Compound  Case  Method  Remark  Result
Si2Cl6 adsorbed on Si-terminated tetragonal MoSi2(112) precovered with 6.5 Cl per nm²  1.24 nm² cell  RPBE//rev-vdW-DF2  the same calculation in rev-vdW-DF2 missed its lab check on clean surfaces; the surface itself rearranges; may include a further rebuilding of the surface  adsorbate binding energy (negative = attractive) 0.36 eV; adsorption energy difference from the bare surface (positive if weaker) -0.01 eV
Mo(CH₂CHCHCH₂)₃ on O/Mo(110) at an O precoverage of 9.1 atoms/nm²  slab area 1.75 × 10⁻¹⁴ cm² per cell  r2SCAN+rVV10//rev-vdW-DF2  the same calculation in rev-vdW-DF2 missed its lab check on clean surfaces  adsorbate binding energy (negative = attractive) -3.14 eV
AlH2(N(CH3)2) adsorbed on Al-terminated D023-ZrAl3(110)  -  RPBE//rev-vdW-DF2  the same calculation in rev-vdW-DF2 missed its lab check  adsorbate binding energy (negative = attractive) -1.65 eV; formation energy relative to Al(s), CH₄(g), NH₃(g) and H₂(g) 1.12 eV
HCOOH adsorbed on amorphous HfO₂ with 6.7 F per nm²  adsorbed without dissociation, 0.84/nm²  RPBE-D3//r2SCAN+rVV10  not checked against measurements; one small patch, and a learned potential made the glass; the surface is metastable, as it has a lower form; at best metastable, as a reacted form is lower in r2SCAN+rVV10; a bond of the surface opens  electronic adsorption energy ΔE_ads, exothermic negative -1.23 eV
acetylacetone (enol) adsorbed on GaN(0001), with three Cl for every four top Ga atoms  adsorbed without dissociation, 0.95/nm²  rev-vdW-DF2//r2SCAN+rVV10  not checked against measurements; the slab has an unscreened polarization field  electronic adsorption energy ΔE_ads, exothermic negative -0.43 eV
Ru(dmbd)(CO)3 adsorbed on Al-terminated RuAl(100) precovered with 1.9 CH3CH(CH2)CH3 per nm²  1.61 nm² cell, dmbd: 2,3-dimethylbutadiene  rev-vdW-DF2  this method missed its lab check on clean surfaces  adsorbate binding energy (negative = attractive) -1.46 eV; adsorption energy difference from the bare surface (positive if weaker) -0.17 eV
N(ads) on bare IrO₂(110), atomic adsorption  0.83/nm² coverage  vdW-DF2  the same calculation in r2SCAN+rVV10 missed its lab check; the thin slab distorts; at best metastable, as a reacted form is lower in r2SCAN+rVV10; a bond of the surface opens  electronic adsorption energy ΔE_ads, exothermic negative -3.77 eV; adsorption energy E_ads, with ½ E(N₂) as the adsorbate reference 1.34 eV
SiH₃N(CH₃)₂ on the Si-terminated PtSi(011) surface (axes b < a < c) with a precoverage of 5.1 F per nm²  slab area 1.58 × 10⁻¹⁴ cm² per cell  r2SCAN+rVV10//rev-vdW-DF2  the same calculation in rev-vdW-DF2 missed its lab check on clean surfaces  adsorbate binding energy (negative = attractive) -0.79 eV; adsorption energy difference from the bare surface (positive if weaker) 0.84 eV
CH3Cl adsorbed on Hf/N-terminated HfN(100)  -  r2SCAN+rVV10//rev-vdW-DF2  the same calculation in rev-vdW-DF2 missed its lab check  adsorbate binding energy (negative = attractive) -0.69 eV; formation energy (gas-phase references: CH₄, HCl, H₂) 0.25 eV
AlMe2(OiPr) adsorbed on hydroxylated β-Ga2O3(010), with 5.8 terminal OH and 5.8 bridging OH per nm²  adsorbed without dissociation, 0.73/nm²  HSE06-D3//r2SCAN+rVV10  not checked against measurements; counts from the monomer, though the vapour can be largely dimers; a bond of the surface opens  electronic adsorption energy ΔE_ads, exothermic negative -2.10 eV
trisilylamine adsorbed on bare β-Si3N4(0001)  coverage 0.67 per nm², intact  rev-vdW-DF2//r2SCAN+rVV10  not checked against measurements; the surface is metastable, as it has a lower form; at best metastable, as a reacted form is lower in r2SCAN+rVV10  electronic adsorption energy ΔE_ads, exothermic negative -2.41 eV
CH₂CCHCCH adsorbate on the IrAl(110) slab with mixed Al–Ir termination and a pre-existing Al adlayer of 11.7 atoms/nm²  slab area 1.02 × 10⁻¹⁴ cm² per cell  r2SCAN+rVV10//rev-vdW-DF2  the same calculation in rev-vdW-DF2 missed its lab check on clean surfaces; the surface itself rearranges; an adsorbed state may be short-lived  adsorbate binding energy (negative = attractive) -4.12 eV; adsorption energy difference from the bare surface (positive if weaker) -0.03 eV